Calculated properties

CaScPt2 (P4/mmm) / r2SCAN meta-GGA / absorptive part ε2 of the interband dielectric function averaged from 800 to 2500 nm 27
La2Ir4CuP3 (P-4m2) / r2SCAN meta-GGA / absorptive part ε2 of the interband dielectric function averaged from 800 to 2500 nm 20
orthorhombic TiSb2 (Pnma) / r2SCAN meta-GGA / absorptive part ε2 of the interband dielectric function averaged from 800 to 2500 nm 30
tetragonal ZrCuSi (P4/nmm) / r2SCAN meta-GGA / absorptive part ε2 of the interband dielectric function averaged from 800 to 2500 nm 18
monoclinic Y2In2Al (C2/m) / r2SCAN meta-GGA / absorptive part ε2 of the interband dielectric function averaged from 800 to 2500 nm 32
orthorhombic YPdSi (Pmmn) / r2SCAN meta-GGA / absorptive part ε2 of the interband dielectric function averaged from 800 to 2500 nm 23
monoclinic Ca2InSn (P2_1/m) / r2SCAN meta-GGA / absorptive part ε2 of the interband dielectric function averaged from 800 to 2500 nm 8.7
tetragonal Sc2RhGa (P4/mmm) / r2SCAN meta-GGA / absorptive part ε2 of the interband dielectric function averaged from 800 to 2500 nm 28
hexagonal Zr10In3Sb3 (P-62m) / r2SCAN meta-GGA / absorptive part ε2 of the interband dielectric function averaged from 800 to 2500 nm 30
tetragonal HfNi2Al5 (I4/mmm) / r2SCAN meta-GGA / absorptive part ε2 of the interband dielectric function averaged from 800 to 2500 nm 31
PtIr2Te6 (C2/m) / r2SCAN+rVV10 / absorptive part ε2 of the interband dielectric function averaged from 800 to 2500 nm 20
monoclinic Sc2WMoC3 (Cm) / r2SCAN meta-GGA / absorptive part ε2 of the interband dielectric function averaged from 800 to 2500 nm 34